Calculated properties

Sc2Ni15Cu2 [R-3m, No. 166] by r2SCAN meta-GGA → scandium electric field gradient (Vzz) 2.15 ×10²¹ V/m², ηQ(Sc) 0.00, Sc quadrupolar coupling constant CQ (absolute value) 11.4 MHz, highest zero-field quadrupole resonance frequency of the Sc nuclei 2.45 MHz, copper electric field gradient (Vzz) 2.18 ×10²¹ V/m², ηQ(Cu) 0.00
KSbCl6 [C2/c, No. 15] by r2SCAN+rVV10 → potassium electric field gradient (Vzz) -0.53 ×10²¹ V/m², ηQ(K) 0.29, K quadrupolar coupling constant CQ (absolute value) 0.767 MHz, highest zero-field quadrupole resonance frequency of the K nuclei 0.389 MHz, antimony electric field gradient (Vzz) -2.87 ×10²¹ V/m², ηQ(Sb) 0.46
TiPt2Zn2 [C2/m, No. 12] by r2SCAN meta-GGA → titanium electric field gradient (Vzz) 6.33 ×10²¹ V/m², ηQ(Ti) 0.04, Ti quadrupolar coupling constant CQ (absolute value) 37.8 MHz, highest zero-field quadrupole resonance frequency of the Ti nuclei 8.10 MHz, zinc electric field gradient (Vzz) -2.54 ×10²¹ V/m², ηQ(Zn) 0.08
BaMn(BO3)2 [R-3, No. 148] by r2SCAN+U → oxygen electric field gradient (Vzz) 8.22 ×10²¹ V/m², ηQ(O) 0.83, O quadrupolar coupling constant CQ (absolute value) 5.09 MHz, highest zero-field quadrupole resonance frequency of the O nuclei 1.38 MHz